Computed values

## GdO9Ta3 [C2/m], paired Gd-on-Ta and Ta-on-Gd antisites, charge: 0
r²SCAN results
energy to exchange two nearby atoms: 3.45 eV